a bilayer of α-In2Se3-type In2S3 (fourfold side up) on α-In2Se3-type In2S3 (fourfold side down) sliding from AbBcA BaCcB to AbBcA CbAaC stacking (under a vertical pressure of 1 GPa, sites lettered from the bottom, anions in capitals) was studied in LDA (remark: not checked against measurements), where its 2D elastic stiffness c11 (single layer) equals 82.9 N/m and its 2D elastic stiffness c12 (single layer) equals 33.3 N/m.